## Ti2PbC in P63/mmc, r2SCAN structure
HSE06 + Boltzmann transport with a constant mean free path results
remark: the same calculation in r2SCAN missed its lab check; so anisotropic that a polycrystal's value can lie far from the mean
ordinary Hall effect (OHE) coefficient in a weak a-axis magnetic field at 295 K (negative for electrons): -2.48 ×10⁻¹⁰ m³/C
ordinary part of the weak-field Hall coefficient at 295 K for H//c (RH < 0 if electron-like): -2.06 ×10⁻¹⁰ m³/C
directional mean of the ordinary Hall coefficient for ωcτ ≪ 1 at 295 K (RH < 0 for electrons): -2.34 ×10⁻¹⁰ m³/C

## Hf3AlN in Cmcm, r2SCAN structure, axes a < c < b
r²SCAN+SOC + Boltzmann transport with a constant mean free path results
remark: the same calculation in r2SCAN missed its lab check; so anisotropic that a polycrystal's value can lie far from the mean
ordinary Hall effect (OHE) coefficient in a weak a-axis magnetic field at 295 K (negative for electrons): 16.2 ×10⁻¹⁰ m³/C
ordinary Hall coefficient R0 at 295 K in a weak field parallel to b (negative for electron-like carriers): 1.12 ×10⁻¹⁰ m³/C
ordinary part of the weak-field Hall coefficient at 295 K for H//c (RH < 0 if electron-like): -1.72 ×10⁻¹⁰ m³/C
directional mean of the ordinary Hall coefficient for ωcτ ≪ 1 at 295 K (RH < 0 for electrons): 5.20 ×10⁻¹⁰ m³/C

## cubic ordered Mg₀.₅Hg₀.₅ in Pm3̄m, structure optimized with r2SCAN
r²SCAN+SOC + Boltzmann transport with a constant mean free path results
remark: the same calculation in r2SCAN missed its lab check; the mean Hall coefficient's sign depends on the scattering that is assumed
ordinary Hall coefficient for ωcτ ≪ 1 at 295 K (RH < 0 for electrons): 0.136 ×10⁻¹⁰ m³/C

## tetragonal Rh₂LiSi₂ in P4/mbm, structure optimized with r2SCAN
r²SCAN + Boltzmann transport with a constant mean free path results
remark: this method missed its lab check; the mean Hall coefficient's sign depends on the scattering that is assumed; the bands' parts of the mean Hall coefficient nearly cancel, so unequal scattering could change even its sign
ordinary Hall effect (OHE) coefficient in a weak a-axis magnetic field at 295 K (negative for electrons): 1.82 ×10⁻¹⁰ m³/C
ordinary part of the weak-field Hall coefficient at 295 K for H//c (RH < 0 if electron-like): -3.08 ×10⁻¹⁰ m³/C
directional mean of the ordinary Hall coefficient for ωcτ ≪ 1 at 295 K (RH < 0 for electrons): 0.185 ×10⁻¹⁰ m³/C

## tetragonal Ni₂MgLa₂ in P4/mbm, structure optimized with r2SCAN
LAK + Boltzmann transport with a constant mean free path results
remark: the same calculation in r2SCAN missed its lab check
ordinary Hall effect (OHE) coefficient in a weak a-axis magnetic field at 295 K (negative for electrons): -1.35 ×10⁻¹⁰ m³/C
ordinary part of the weak-field Hall coefficient at 295 K for H//c (RH < 0 if electron-like): -1.54 ×10⁻¹⁰ m³/C
directional mean of the ordinary Hall coefficient for ωcτ ≪ 1 at 295 K (RH < 0 for electrons): -1.41 ×10⁻¹⁰ m³/C

## tetragonal Cu₄CsS₃ in P4/mmm, structure optimized with r2SCAN
r²SCAN + Boltzmann transport with a constant mean free path results
remark: this method missed its lab check; so anisotropic that a polycrystal's value can lie far from the mean
ordinary Hall effect (OHE) coefficient in a weak a-axis magnetic field at 295 K (negative for electrons): 4.26 ×10⁻¹⁰ m³/C
ordinary part of the weak-field Hall coefficient at 295 K for H//c (RH < 0 if electron-like): 7.81 ×10⁻¹⁰ m³/C
directional mean of the ordinary Hall coefficient for ωcτ ≪ 1 at 295 K (RH < 0 for electrons): 5.45 ×10⁻¹⁰ m³/C

## Li2MgIn in Fm-3m, r2SCAN structure
HSE06 + Boltzmann transport with a constant mean free path results
remark: the same calculation in r2SCAN missed its lab check
ordinary Hall coefficient for ωcτ ≪ 1 at 295 K (RH < 0 for electrons): 1.14 ×10⁻¹⁰ m³/C

## trigonal Nb₂C in P3̄m1, structure optimized with r2SCAN
r²SCAN + Boltzmann transport with a constant mean free path results
remark: this method missed its lab check; the lattice has imaginary phonons at 295 K in one or more functionals
ordinary Hall effect (OHE) coefficient in a weak a-axis magnetic field at 295 K (negative for electrons): -18.7 ×10⁻¹⁰ m³/C
ordinary part of the weak-field Hall coefficient at 295 K for H//c (RH < 0 if electron-like): -16.0 ×10⁻¹⁰ m³/C
directional mean of the ordinary Hall coefficient for ωcτ ≪ 1 at 295 K (RH < 0 for electrons): -17.8 ×10⁻¹⁰ m³/C